Simulation summary

crystal & system & method & remark & result \\
\hline
amorphous Ta2O5 with 4.7 OH per nm² & reaction BuPO3H2 → PC4H10O3* + H* (BuPO3H2 = butylphosphonic acid), 1.27 nm² cell, gas at 10 Pa & transition-state theory on optB88-vdW//r²SCAN+rVV10 & r2SCAN+rVV10 missed its lab check on sticking probabilities; a higher saddle may lie on the way; no saddle was found; one patch of a glass that a learned potential made; the slab has a lower form & log10 of the forward rate per site in s⁻¹, ignoring the reverse reaction (250 °C) 4.3 \\
clean Ru(0001) & reaction [C4H7O]* + MoO2Cl2 → Cl* + [C4H7O]MoO2Cl* at a full inhibitor layer of butanal (bound by butanal → C4H7O* + ½ H2; 3.8 per nm²), in-plane cell area 1.57 nm², pressure of the gas 10 Pa & transition-state theory on optB88-vdW//r²SCAN+rVV10 & not checked against measurements; from a constrained structure, not a true saddle; with estimated vibrations & log10 of the forward rate per site in s⁻¹, ignoring the reverse reaction (400 °C) 4.2 \\
clean Mo(110) & reaction HfI4 → HfI3* + I*, in-plane cell area 1.12 nm², pressure of the gas 10 Pa & transition-state theory on optB88-vdW//r²SCAN+rVV10 & r2SCAN+rVV10 missed its lab check on sticking probabilities; no saddle was found; the path is probably at a poor site & log10 of the forward rate per site in s⁻¹, ignoring the reverse reaction (250 °C) 3.9 \\
OH-terminated disordered RuO$_2$ layer on Ru(0001) at 3.8 OH/nm², modelling native ruthenium oxide & reaction [C2H3O2]* + MoCl5 → Cl* + [C2H3O2]MoCl4* at a full inhibitor layer of acetic acid (bound by AcOH + OH* → C2H3O2* + H2O; 3.8 per nm²), less one molecule per cell,, in-plane cell area 1.57 nm², pressure of the gas 10 Pa & transition-state theory on optB88-vdW//r²SCAN+rVV10 & not checked against measurements; its electronic state is in doubt; one patch of a glass that a learned potential made; the reference layer relaxed to a lower form; with estimated vibrations & log10 of the forward rate per site in s⁻¹, ignoring the reverse reaction (400 °C) 4.1 \\
bare TiN(100) & reaction SiH2I2 → SiH2I* + I*, 1.16 nm² cell, gas at 10 Pa & transition-state theory on optB88-vdW//r²SCAN+rVV10 & r2SCAN+rVV10 missed its lab check on sticking probabilities; no saddle was found & log10 of the forward rate per site in s⁻¹, ignoring the reverse reaction (250 °C) 4.1 \\
amorphous Al2O3 with 7.2 OH per nm² & reaction CF3COOH → C2O2F3* + H*, 1.11 nm² cell, gas at 10 Pa & transition-state theory on r²SCAN+rVV10 & this method missed its lab check on sticking probabilities; no saddle was found; one patch of a glass that a learned potential made; the slab has a lower form & log10 of the forward rate per site in s⁻¹, ignoring the reverse reaction (250 °C) 4.3 \\
pristine Si(100) with tilted dimers in a p(2×2) arrangement & reaction BCl3 → BCl2* + Cl*, in-plane cell area 1.18 nm², pressure of the gas 10 Pa & transition-state theory on r²SCAN+rVV10 & this method missed its lab check on sticking probabilities; no saddle was found & log10 of the forward rate per site in s⁻¹, ignoring the reverse reaction (250 °C) 4.3 \\
non-crystalline HfO$_2$ with 6.7 surface OH groups per square nanometer & reaction Hf(NMe2)4 → HfC8H24N4(H)* (in which the surface's O-H bond parts, with what it took from the surface in brackets; Hf(NMe2)4 = tetrakis(dimethylamido)hafnium) at a full inhibitor layer of 1,2,4-triazole (bound by triazole + OH* → C2H2N3* + H2O; 4.2 per nm²), less one molecule per cell,, in-plane cell area 1.19 nm², pressure of the gas 10 Pa & transition-state theory on HSE06-D3(BJ)//r²SCAN+rVV10 & not checked against measurements; one patch of a glass that a learned potential made; with estimated vibrations & log10 of the forward rate per site in s⁻¹, ignoring the reverse reaction (250 °C) 4.1 \\
bare cubic TaN(100), distorted & reaction Hf(MeCp)2Me(OMe) → Hf(MeCp)2(OMe)* + Me* (Hf(MeCp)2Me(OMe) = methoxo(methyl)bis(methylcyclopentadienyl)hafnium), in-plane cell area 1.54 nm², pressure of the gas 10 Pa & transition-state theory on optB88-vdW//r²SCAN+rVV10 & r2SCAN+rVV10 missed its lab check on sticking probabilities; a structure isn't fully relaxed; its electronic state is in doubt; no saddle was found; the ideal slab's distortion is peculiar to this cell & log10 of the forward rate per site in s⁻¹, ignoring the reverse reaction (250 °C) 4.1 \\
bare W(110) & reaction AlMe3 → AlMe2* + Me* (AlMe3 = trimethylaluminium) at a full inhibitor layer of (dimethylamino)trimethylsilane (bound by SiMe3(NMe2) → SiC5H14N* + ½ H2; 2.0 per nm²), 1.48 nm² cell, gas at 10 Pa & transition-state theory on rev-vdW-DF2//r²SCAN+rVV10 & not checked against measurements; with estimated vibrations & log10 of the forward rate per site in s⁻¹, ignoring the reverse reaction (250 °C) 4.4 \\
model native oxide of Cu: Cu$_2$O(100), bridging OH coverage 5.6 per nm² & reaction Mo(C6H6)2 → C12H11Mo* + H* (by C-H scission), in-plane cell area 1.43 nm², pressure of the gas 10 Pa & transition-state theory on optB88-vdW//r²SCAN+rVV10 & r2SCAN+rVV10 missed its lab check on sticking probabilities; a lower path may exist; a structure isn't fully relaxed & log10 of the forward rate per site in s⁻¹, ignoring the reverse reaction (250 °C) -5.8 \\
amorphous SiO$_2$ with a methylated surface, used as a model of SiOCH, having 2.8 Si-CH$_3$ and 1.4 OH per square nanometer & reaction O-H* + IiPr → O* and (IiPr·H)* (IiPr = 1,3-diisopropylimidazol-2-ylidene), in-plane cell area 1.45 nm², pressure of the gas 10 Pa & transition-state theory on rev-vdW-DF2//r²SCAN+rVV10 & this method missed its lab check on sticking probabilities; no saddle was found; one patch of a glass that a learned potential made; the slab may have a lower form & log10 of the forward rate per site in s⁻¹, ignoring the reverse reaction (250 °C) 4.3 \\
clean Co(0001) & reaction [C4H9S]* + MoO2Cl2 → Cl* + [C4H9S]MoO2Cl* at a full inhibitor layer of butanethiol (bound by BuSH → C4H9S* + ½ H2; 6.1 per nm²), less one molecule per cell,, in-plane cell area 1.47 nm², pressure of the gas 10 Pa & transition-state theory on r²SCAN+rVV10 & not checked against measurements; a higher saddle may lie on the way; no saddle was found; the products lie above the transition state; with estimated vibrations & log10 of the forward rate per site in s⁻¹, ignoring the reverse reaction (400 °C) 4.2 \\
bare Cu(111) & reaction Hf(MeCp)2Me(OMe) → Hf(MeCp)2(OMe)* + Me* (Hf(MeCp)2Me(OMe) = methoxo(methyl)bis(methylcyclopentadienyl)hafnium) at a full inhibitor layer of pyridine (bound by pyridine → C5H4N* + ½ H2; 4.7 per nm²), less one molecule per cell,, 1.48 nm² cell, gas at 10 Pa & transition-state theory on rev-vdW-DF2//r²SCAN+rVV10 & not checked against measurements; no saddle was found; the products lie above the transition state; with estimated vibrations & log10 of the forward rate per site in s⁻¹, ignoring the reverse reaction (250 °C) -7.9 \\
clean Ta(110) & reaction MoCl5 → MoCl4* + Cl*, in-plane cell area 1.23 nm², pressure of the gas 10 Pa & transition-state theory on r²SCAN+rVV10 & this method missed its lab check on sticking probabilities; a lower, reacted state exists; no saddle was found; the path is probably at a poor site & log10 of the forward rate per site in s⁻¹, ignoring the reverse reaction (250 °C) 4.1 \\
AlN(0001) fully covered by NH$_2$ and NH$_3$ in a 3:1 ratio, one per top Al site & reaction BuPO3H2 → PC4H10O3* + H* (BuPO3H2 = butylphosphonic acid), in-plane cell area 1.00 nm², pressure of the gas 10 Pa & transition-state theory on ωB97M-V//r²SCAN+rVV10 & r2SCAN+rVV10 missed its lab check on sticking probabilities; no saddle was found; the polar slab has an unscreened field & log10 of the forward rate per site in s⁻¹, ignoring the reverse reaction (250 °C) 4.3 \\